Simulation summary

Task: estimate the LAK on r2SCAN geometries result for an O atom (bonded to 2 In and 1 Zn; 2.73 Å from the defect) at interstitial H (charge -1; as H on metal; nearest metals Zn at 1.6 Å, Zn at 2.6 Å, Ga at 2.7 Å, Zn at 3.1 Å and In at 3.1 Å) in InGaZnO₄ in a low-density amorphous state at 5.24 g/cm³ (remark: such values missed their lab check; a learned potential made the glass; usually not the lowest form at this charge).
Answer: ¹⁷O quadrupolar coupling constant C_Q 5.13 MHz